DFT results

triclinic PbFe2(SeO3)4 (No. 1) by DFT-HSE06 → computed direct band gap 3.25 eV, computed electronic band gap E_g with SOC included 3.21 eV
monoclinic C3H3NOS2 (No. 14) by r2SCAN+rVV10 → rigidity modulus 6.8 GPa, modulus of elasticity in tension 17.5 GPa, Poisson's ratio (μ) 0.28, theoretical density 1.73 g/cc, bulk modulus 12.9 GPa, elastic anisotropy (universal index) 2.8
tetragonal Tl2InGaTe4 (No. 121) by r2SCAN+rVV10 → effective mass of conduction electrons within the a–b plane 0.22 m₀, conduction-band effective mass along c 0.15 m₀
orthorhombic Sc2RhPdGa4 (No. 38) by DFT-r2SCAN → per-atom electron population of the occupied Ga(4s) states 1.1, DOS-weighted average of E − E_F over occupied Ga 4s states -6.87 eV, per-atom electron population of the occupied Ga(4p) states 2.3, DOS-weighted average of E − E_F over occupied Ga 4p states -3.14 eV
rhombohedral Ca3PtO6 (No. 148) by DFT-r2SCAN → mean Bader effective charge Q_B of Ca 1.59 e, mean Bader effective charge Q_B of Pt 1.98 e, mean Bader effective charge Q_B of O -1.13 e
Sr2RhAu3Ge4 (P-4m2) by DFT-r2SCAN → imaginary part of the interband dielectric function at 0.5 eV 45, imaginary part of the interband dielectric function at 0.75 eV 41, imaginary part of the interband dielectric function at 1 eV 34, imaginary part of the interband dielectric function at 1.25 eV 27, imaginary part of the interband dielectric function at 1.5 eV 17, imaginary part of the interband dielectric function at 2 eV 10
tetragonal PbZr2O2 (No. 139) by DFT-r2SCAN → PDOS(E_F) of lead 6s orbitals per eV per atom of Pb 0.013, PDOS(E_F) of lead 6p orbitals per eV per atom of Pb 0.39, PDOS(E_F) of zirconium 4d orbitals per eV per atom of Zr 0.89, PDOS(E_F) of oxygen 2p orbitals per eV per atom of O 0.052
orthorhombic Sc5Rh6Sn (No. 71) by DFT-r2SCAN → imaginary part of the interband dielectric function at 3 eV 8.1, imaginary part of the interband dielectric function at 5 eV 14
tetragonal Li2TlHgF8 (No. 119) by r2SCAN shifted to the HSE06 gap → computed E_onset − E_g 0.06 eV, threshold energy for direct absorption of 10 per micrometer 1.88 eV, direct-transition absorption coefficient α(589 nm) 23 per μm, limiting efficiency of a 0.5-micrometre-thick solar cell based on the direct absorption spectrum 24.2 %
Ta2MnRh (P4/mmm) by DFT-r2SCAN → PDOS(E_F) of tantalum 5d orbitals per eV per atom of Ta 0.71, PDOS(E_F) of manganese 3d orbitals per eV per atom of Mn 0.29, PDOS(E_F) of rhodium 4d orbitals per eV per atom of Rh 0.50
hexagonal TaVGeC (No. 187) by DFT-r2SCAN → 450 nm reflectance 51 %, 550 nm reflectance 49 %, 633 nm reflectance 51 %, 650 nm reflectance 52 %
Y2CuGe3 (Pmm2) by DFT-r2SCAN → CIE 1976 lightness 78, CIE 1976 a* coordinate 1, CIELAB yellow-blue coordinate b* 4, CIELAB chroma C* 4
orthorhombic BaSr2Ga2Ge2 (No. 71) by DFT-r2SCAN → bulk elastic modulus 44 GPa
wadeite-type Rb2HfSi3O9 by DFT-r2SCAN → computed direct band gap 5.83 eV, computed electronic band gap E_g with SOC included 5.61 eV
rhombohedral GeTe (No. 166) by DFT-HSE06 → computed energy gap 0.00 eV; vs experiment: GeTe (amorphous): optical gap = 0.7 eV (298 K, Tauc gap)
triclinic Li4RhO4 (No. 2) by DFT-r2SCAN → atomic volume 10.1 Å3/atom